Computed values

Within binary-encounter-Bethe (BEB) theory on G0W0 levels//ωB97X-D3(BJ), gaseous ZnFI (name: fluoroiodozinc) (remark: not checked against measurements) is found to have an electron energy at which the ionization cross section peaks of 75 eV.
Within RPBE ΔSCF on r2SCAN+rVV10 geometries, an I atom (bonded to Si, and to 2 Ni of the surface) of intact adsorbed SiI4 on clean NiSi(010) surface (indexed in Pnma with b as the shortest axis) (surface coverage 0.89 nm⁻²) (remark: its lab check passed, but had no case like this; the thin slab distorts; the surface is metastable, as it has a lower form; partly dissociated, with a bond stretched by over 18%; at best metastable, as a reacted form is lower) is found to have a BE(I 3d5/2) relative to the Fermi edge with single-line experimental calibration of 619.52 eV.